First-principles data

Mg(ClO4)2 (I-4m2), compare: mixture
functional: RPBE against the same mixture
energy in RPBE above the mixture of its competing phases: 349 meV per atom

hexagonal BeCaSi (P6₃/mmc), compare: mixture
functional: RPBE against the same mixture
energy in RPBE above the mixture of its competing phases: 30 meV per atom

monoclinic Ba₆Dy₃GaO₁₂ (P2/c), compare: mixture
functional: RPBE against the same mixture
energy in RPBE above the mixture of its competing phases: 47 meV per atom

monoclinic Ge₂O₇PdSr₂ (C2/c), compare: mixture
functional: RPBE against the same mixture
energy in RPBE above the mixture of its competing phases: 29 meV per atom

hexagonal FeNiSi (P6₃/mmc), compare: mixture
functional: RPBE against the same mixture
energy in RPBE above the mixture of its competing phases: 55 meV per atom

monoclinic BN₅Si₂Zn₂ (P2₁), compare: mixture
functional: RPBE against the same mixture
energy in RPBE above the mixture of its competing phases: 157 meV per atom

trigonal Au₃KSe₂ (P-3m1), compare: mixture
functional: RPBE against the same mixture
energy in RPBE above the mixture of its competing phases: -101 meV per atom

Cu2IrO3 (C2/m), compare: mixture
functional: RPBE against the same mixture
energy in RPBE above the mixture of its competing phases: 92 meV per atom

orthorhombic Fe₄KSe₄ (Amm2), compare: mixture
functional: RPBE against the same mixture
energy in RPBE above the mixture of its competing phases: 33 meV per atom

rhombohedral Ni₃SiV₂ (R-3m), compare: mixture
functional: RPBE against the same mixture
energy in RPBE above the mixture of its competing phases: 37 meV per atom

BaSrTh2O6 (P21/m), compare: mixture
functional: RPBE against the same mixture
energy in RPBE above the mixture of its competing phases: 14 meV per atom

monoclinic Rb₂Sc₂Se₅Sn (P2₁/m), compare: mixture
functional: RPBE against the same mixture
energy in RPBE above the mixture of its competing phases: -18 meV per atom

cubic Cd₂O₇Pt₂ (Fd-3m), compare: mixture
functional: RPBE against the same mixture
energy in RPBE above the mixture of its competing phases: 27 meV per atom

orthorhombic GaNaO₆Ti₂ (Amm2), compare: mixture
functional: RPBE against the same mixture
energy in RPBE above the mixture of its competing phases: 28 meV per atom

K2CaY2Se5 (R3m), compare: mixture
functional: RPBE against the same mixture
energy in RPBE above the mixture of its competing phases: 36 meV per atom

LiBaF3 (Pm-3m), compare: mixture
functional: RPBE against the same mixture
energy in RPBE above the mixture of its competing phases: 54 meV per atom